compound; symmetry; case; functional; calculated lowest direct bandgap [eV]; lab value
CuGaS2; P63/mmc; -; DFT-PBE; 0.619; CuGaS2 (chalcopyrite, I-42d): band gap = 2.43 eV (direct)
YPb2TaO6; P4/mmm; at 12 GPa; HSE06@PBE; 3.161; -
HfZrO4; P-4m2; -0.8% uniaxial strain along [110]; GW (G0W0 from PBE); 5.971; -
orthorhombic La2Ti2O7; Cmc2_1; -1.5% biaxial strain in the (010) plane, other dimensions held; r2SCAN+D3(BJ)-ATM; 3.353; unstrained La2Ti2O7 (P21): optical gap = 4.0 eV